Calculated properties

MoPt<sub>12</sub>Ga<sub>3</sub> in No. 123 by DFT (r2SCAN) → ρλ along the worst axis 32.5 ×10⁻¹⁶ Ω m², spin polarization of the current 16 %
V<sub>3</sub>MoRh<sub>2</sub> in No. 65 by DFT (r2SCAN) → ρλ along the worst axis 13.3 ×10⁻¹⁶ Ω m², spin polarization of the current 2 %